First-principles data

Formula; System; Method; Remark; Result
monolayer PtS2 on a polar monolayer of α-In2Se3-type Ga2S3; 1×1 on 1×1 cells, the polar layer strained to fit, as the polar layer's dipole switches from away from PtS2 to toward it; HSE06-D3(BJ) on r²SCAN+rVV10 geometries; not checked against measurements; "ΔE per unit area 1.01 meV/Å^2; electrostatic potential step change, top minus bottom vacuum 3.396 V"
BN/In2Te3 heterobilayer with polar α-In2Se3-type In2Te3; √3×√3 on 1×1 cells, rotated by 30°, the polar layer strained to fit, as the polar layer's dipole switches from away from BN to toward it; r²SCAN+rVV10; not checked against measurements; "ΔE per unit area 0.40 meV/Å^2; electrostatic potential step change, top minus bottom vacuum 1.972 V; average ESP shift at BN sites relative to polar-layer sites 0.968 V"
WS2 monolayer on a polar CuBiP2S6 monolayer; (2×2)/(1×1) heterostructure, polar layer lattice-matched by strain, upon switching its polarization from away from to toward WS2; HSE06-D3(BJ) on r²SCAN+rVV10 geometries; "not checked against measurements; probably too large, from the D3 term"; ΔE per unit area -3.46 meV/Å^2
PtSe2/Ga2Se3 heterobilayer with polar α-In2Se3-type Ga2Se3; (1×1)/(1×1) heterostructure, polar layer lattice-matched by strain, upon switching its polarization from away from to toward PtSe2; optB86b-vdW; not checked against measurements; "ΔE per unit area 1.82 meV/Å^2; electrostatic potential step change, top minus bottom vacuum 2.164 V; average ESP shift at PtSe2 sites relative to polar-layer sites 1.016 V"
monolayer GaS on a polar monolayer of α-In2Se3-type Ga2S3; 1×1 on 1×1 cells, the polar layer strained to fit, as the polar layer's dipole switches from away from GaS to toward it; HSE06-D3(BJ) on r²SCAN+rVV10 geometries; not checked against measurements; "ΔE per unit area 0.57 meV/Å^2; electrostatic potential step change, top minus bottom vacuum 3.335 V"
one layer of AlS, isostructural with monolayer GaSe, placed on one polar layer of α-In2Se3; 2×2 on √3×√3 cells, rotated by 30°, the polar layer strained to fit, as the polar layer's dipole switches from away from GaSe-type AlS to toward it; rev-vdW-DF2; not checked against measurements; "ΔE per unit area 0.58 meV/Å^2; electrostatic potential step change, top minus bottom vacuum 2.187 V; change in the conduction band offset (GaSe-type AlS's edge minus the polar layer's) -1.037 eV; change in the mean electrostatic potential at GaSe-type AlS's atoms relative to the polar layer's 1.060 V"
monolayer WS2 on a polar monolayer of CuGaP2Se6; 2×2 on 1×1 cells, the polar layer strained to fit, as the polar layer's dipole switches from away from WS2 to toward it; optB86b-vdW; not checked against measurements; "ΔE per unit area -1.61 meV/Å^2; electrostatic potential step change, top minus bottom vacuum 0.584 V; shift in VB offset, WS2 VB top minus polar-layer VB top -0.230 eV; variation of the conduction band offset (CBO), taken as WS2 minus the polar layer -0.296 eV; average ESP shift at WS2 sites relative to polar-layer sites 0.253 V"
WS2 monolayer on a polar CuInP2Se6 monolayer; (2×2)/(1×1) heterostructure, polar layer lattice-matched by strain, upon switching its polarization from away from to toward WS2; r²SCAN+rVV10; not checked against measurements; "ΔE per unit area -1.51 meV/Å^2; electrostatic potential step change, top minus bottom vacuum 0.746 V; shift in VB offset, WS2 VB top minus polar-layer VB top -0.355 eV; variation of the conduction band offset (CBO), taken as WS2 minus the polar layer -0.400 eV; average ESP shift at WS2 sites relative to polar-layer sites 0.364 V"